CsPbBr2Cl [P4/mmm] by PBEsol (remark: doubtful: the cell and its end members may not have kept one structure) -> ΔE_mix vs. Pm-3m CsPbBr3 and Pm-3m CsPbCl3 1.205 meV/atom